According to r²SCAN, from the Fermi surface, L21 Ir2MnGa has a mean intraband plasma frequency of 4.51 eV. At the r²SCAN, from the Fermi surface level, Heusler LiNi2Ge (#225) shows a mean intraband plasma frequency of 6.52 eV. According to r²SCAN+rVV10, from the Fermi surface, hexagonal ScPtIn (#189) has a mean intraband plasma frequency of 3.72 eV. According to r²SCAN, from the Fermi surface, Heusler Co2TiGe has a mean intraband plasma frequency of 2.95 eV. According to r²SCAN, from the Fermi surface, hexagonal FeCo5Ge3 (#193) has a mean intraband plasma frequency of 2.36 eV. At the r²SCAN, from the Fermi surface level, trigonal Co2Al (#164) shows a mean intraband plasma frequency of 5.72 eV. According to r²SCAN, from the Fermi surface, tetragonal ZrMnRh2 (#123) has a mean intraband plasma frequency of 4.24 eV. At the r²SCAN, from the Fermi surface level, tetragonal VNi4Zn3 (#123) shows a mean intraband plasma frequency of 4.94 eV.